DFT results

cubic GaAu2 (Fm-3m) / PET-OMat-S (machine-learned potential) / shear modulus (Hill average): 7.58 GPa / Young's modulus (Hill average): 22.15 GPa / elastic constant C11: 100.6 GPa / elastic constant C12: 88.19 GPa / elastic constant C44: 8.68 GPa / Poisson's ratio (Hill average): 0.460
orthorhombic Ga4Ag2YCa (Amm2) / OFR2 / density of states within about 0.2 eV of the Fermi level: 0.323 states/eV per atom
rhombohedral AlCoBa2 (R3m) / DFT-r2SCAN / density of states within about 0.2 eV of the Fermi level: 1.149 states/eV per atom / mean Fermi velocity: 2.074 10⁵ m/s / shear modulus (Hill average): 3.61 GPa / Young's modulus (Hill average): 10.09 GPa / elastic constant C11: 32.15 GPa / elastic constant C12: 22.70 GPa
trigonal Mo2WO8 (P-3m1), +1% equibiaxial strain in (001) / PBEsol+DMFT / largest lasting moment of a d shell in the paramagnet: 0.112 μB / largest instantaneous moment of a d shell: 1.593 μB / mass enhancement of the quasiparticles: 1.072